{"compound": "reduced-density amorphous InGaZnO4 (ρ = 5.53 g cm⁻³)", "system": "O atom (bonded to 3 Ga; 3.78 Å from the defect) at interstitial H (charge +1; as a hydroxyl; nearest metals Ga at 2.4 Å, In at 2.7 Å, Ga at 2.8 Å, Zn at 2.9 Å and In at 3.5 Å)", "method": "r²SCAN", "remark": "not checked against measurements; a learned potential made the glass; without the cell's charged background, about 0.2 eV higher per unit of positive charge; with the core hole its sign may differ", "O 1s XPS binding energy shift (initial-state approximation) referenced to the mean of all O sites in the defect-free film [eV]": 0.18, "defect-induced initial-state shift in the O 1s binding energy of the same atom [eV]": -0.23}